Simulation summary

According to transition-state theory with Eckart tunneling on ωB97M-V//ωB97X-D3(BJ), the gas-phase reaction Si(CH3)3(OCH3) + Si(NH2)4 → Si(CH3)3(NH2) + Si(NH2)3(OCH3) (second reactant: a molecular model of an amino group; surface modeled: silicon nitride) (remark: not checked against measurements; part of the path wasn't followed, so the barrier may be higher) has a log10 of the reaction probability per collision (100 °C, high-pressure limit) of -19.0, a log10 of the reaction probability per collision (200 °C, high-pressure limit) of -16.6, a log10 of the reaction probability per collision (300 °C, high-pressure limit) of -14.9 and a log10 of the reaction probability per collision (400 °C, high-pressure limit) of -13.8.

At the scalar-relativistic r²SCAN level, a free pair of neutral argon and bromine atoms (most stable electronic state found) shows a highest occupied orbital energy (1.1 Å apart) of -2.39 eV, a highest occupied orbital energy (1.2 Å apart) of -2.35 eV, a highest occupied orbital energy (1.3 Å apart) of -2.31 eV, a highest occupied orbital energy (1.4 Å apart) of -2.29 eV, a highest occupied orbital energy (1.5 Å apart) of -2.10 eV and a highest occupied orbital energy (1.6 Å apart) of -2.20 eV.

At the rev-vdW-DF2 level, the sublimation Ga2(NHtBu)2Cl4(s) → Ga2(NHtBu)2Cl4(g) (molecular crystal, space group P21/c, 2 formula units per primitive cell) (remark: this method missed its lab check on differences between like compounds; this functional's sublimation energies depend on the pseudopotentials) shows a static sublimation energy (no vibrations) of 122.7 kJ/mol, a sublimation enthalpy at 298 K of 118.9 kJ/mol, an energy to separate the crystal into unrelaxed molecules of 127.2 kJ/mol and an energy change of a free molecule on relaxing from its shape in the crystal of -4.5 kJ/mol.

According to transition-state theory on r²SCAN+rVV10, the reaction [C5H4N]* + Hf(NMe2)4 → NMe2* + [C5H4N]Hf(NMe2)3* (Hf(NMe2)4 = tetrakis(dimethylamido)hafnium) at a full inhibitor layer of pyridine (bound by pyridine → C5H4N* + ½ H2; 4.6 per nm²), less one molecule per cell, on clean Mo(110) surface (surface cell area 1.54 nm², p = 10 Pa) (remark: not checked against measurements; from a constrained structure, not a true saddle; with estimated vibrations) has a log10 of the prefactor of the reaction from the adsorbed state in s⁻¹ (250 °C) of 9.1 and a log10 of the rate constant of the reaction from the adsorbed state in s⁻¹ (250 °C) of -2.5.

According to LAK + Landauer transport, the D022 Al3Ti(112) / 7 atomic planes of Ta-terminated rock-salt TaN(111) / D022 Al3Ti(112) junction (stacking sequence from the bottom, 3:10:3 surface-cell match, coherency strain at most 1.5%, relative azimuthal rotation of close-packed rows between neighbours 28° then 28°, untwinned leads of identical orientation) (remark: the same calculation in r2SCAN missed its lab check on sharp joins of pure metals; an idealized interface) has a specific resistance of 3.07 fΩ m², a mean electron reflection probability of 61.2 % and a Landauer conductance per area of 0.1992 ×10¹⁵ S/m².

According to r²SCAN + dilute-defect thermodynamics, the aluminum vacancy in Al3Ti (I4/mmm) (D0_22-ordered, aluminum site at Wyckoff 2b) (remark: not checked against measurements) has an effective formation energy at low temperature (stoichiometric crystal) of 2.34 eV.

According to r²SCAN+rVV10//rev-vdW-DF2, the surface reaction CH2C(CH2)O* + O* ⟶ CH2C(CH)O* + OH* on the Ru(10-15) slab (remark: the same calculation in rev-vdW-DF2 missed its lab check) has an activation barrier from the separately adsorbed reactants of 1.78 eV.

According to transition-state theory on HSE06-D3(BJ)//r²SCAN+rVV10 with a ωB97M-V cluster correction, the etch step (*Si)SiBr3 + HCl(g) → *SiH + SiBr3Cl(g) (HCl breaking the last Si-Si back bond) on H-Si(111) surface with each top Si atom singly terminated (1.15 nm² surface cell) (remark: r2SCAN+rVV10 missed its lab check on barriers) has a log10 of the rate of crossing the barrier in s⁻¹ (from the gas at 1 Torr, per free site, 25 °C) of -35.0, a log10 of the rate of crossing the barrier in s⁻¹ (from the gas at 1 Torr, per free site, 250 °C) of -18.8, a log10 of the rate of crossing the barrier in s⁻¹ (from the gas at 1 Torr, per free site, 600 °C) of -10.0, a log10 of the rate constant of crossing the barrier in s⁻¹ (from the adsorbed state, 25 °C) of -29.3 and a log10 of the rate constant of crossing the barrier in s⁻¹ (from the adsorbed state, 250 °C) of -11.8.

According to B3LYP-D4/C-PCM, the wet-etch step in which aqueous HF2⁻ breaks the SiF-Si dimer backbond of the H-capped Si9 cage cut from Si(100) (associative pathway, 3 additional explicit waters, etchant concentration 1 mol/L) (remark: this method missed its lab check; rough, as its top isn't a saddle; B3LYP-D4 and ωB97M-V disagree, so the saddle may be misplaced) has a Gibbs energy rise at 25 °C (between the two points that set ωB97M-V's barrier) of 97.6 kJ/mol.

At the r2SCAN level, a Ga atom (bonded to 4 O at 1.82 to 1.88 Å) (the 2nd highest in coupling of 3 such) in In-Ga-O in the amorphous phase (In:Ga at. ratio 1:5) (undefected host, quenched structure no. 1) (remark: such values missed their lab check; a learned potential made the glass) shows a quadrupole coupling C_Q of ⁷¹Ga of -13.6 MHz and a field-gradient asymmetry η of 0.54.

At the r²SCAN with semicore states level, an O atom (bonded to 3 In at 2.01 to 2.19 Å) in amorphous In-Ga-Zn-O (In:Ga:Zn = 2:1:1) (undefected host, quenched structure no. 7) (remark: such values missed their lab check; a learned potential made the glass) shows a quadrupole coupling C_Q of ¹⁷O of 5.27 MHz.

At the r²SCAN on r²SCAN+rVV10 geometries level, a C atom (bonded to 3 H and C; one of 2 alike) of intact adsorbed acetylacetone (enol) on bare GaAs(110) (coverage 0.74 per nm²) shows a Bader charge of C (ground state) of 0.08 e, a Bader charge of C (with the core hole, counting its charge) of -1.16 e, an adsorbate's gain of Bader electrons with the core hole (which overstates the charge transfer) of 0.16 and a range of the initial-state C 1s shifts over the like atoms (highest less lowest) of 0.25 eV.